According to HSE, Cr on W's site beside an adatom of H in free-standing monolayer 2H-WSe2 (remark: the same atoms are lower as another defect; a hybrid suits the metal reservoir poorly; not checked against measurements) has a formation energy when neutral (from bcc Cr, H2 gas and bcc W) of 1.96 eV.
According to rev-vdW-DF2, substitutional Re on the Mo site in freestanding 2H-MoS2 monolayer (remark: depends on the cell's size; not checked against measurements) has an uncharged-defect formation energy (μ_Re from hcp Re, μ_Mo from bcc Mo) of 1.92 eV.
According to r2SCAN+rVV10, Sc adatom on free-standing monolayer 2H-WS2 (remark: not checked against measurements) has an E_f (q = 0) vs. hcp Sc of 2.27 eV.
At the HSE level, substitutional Au on the Se site in freestanding 2H-MoSe2 monolayer (remark: not checked against measurements) shows a formation energy when neutral (from fcc Au and solid Se) of 3.10 eV.